Crystal, System, Theory, Valence band maximum below the vacuum level [eV]
beta-silyl rubidium, "(001) face, d_slab = 13.2 Å", r²SCAN+D3(BJ), 4.5